DFT results

RbCo₂CrCl₈ in R3̄ / r²SCAN+U+rVV10 / mean local plus induced spin moment per Co atom: 3 μ_B / mean local plus induced spin moment per Cr atom: 3 μ_B
AgZnNiF₆ in C2/c / r²SCAN+U / mean local plus induced spin moment per Ag atom: 1 μ_B / mean local plus induced spin moment per Ni atom: 2 μ_B
Ca₄SiBi in C2/c / r2SCAN / mean local plus induced spin moment per Bi atom: 0.08 μ_B
Mg₂VWO₆ in P1 / r²SCAN+U / mean local plus induced spin moment per V atom: 2 μ_B / mean local plus induced spin moment per W atom: 1 μ_B
Sr₂InRuO₆ in Fm3̄m / r2SCAN / mean local plus induced spin moment per Ru atom: 2.92 μ_B
ZrGeMoO6 in P42nm / r²SCAN+U / mean local plus induced spin moment per Mo atom: 2 μ_B
KIr(HF₂)F₄ in P1 / r2SCAN / mean local plus induced spin moment per Ir atom: 1 μ_B
Cs2LiTi3F12 in R-3m / r²SCAN+U / mean local plus induced spin moment per Ti atom: 1 μ_B